At the r2SCAN level, As diffusion in the Σ9 symmetric tilt grain boundary of fcc Cu with (221) boundary plane and [1-10] tilt axis (remark: this method missed its lab check) shows an E_m of the substitutional As–Cu vacancy pair along [1-10] of 0.41 eV, an E_m of the substitutional As–Cu vacancy pair along [11-4] of 0.69 eV, a diffusion barrier of the As interstitial or interstitialcy along [1-10] of 0.42 eV and a diffusion barrier of the As interstitial or interstitialcy along [11-4] of 0.51 eV.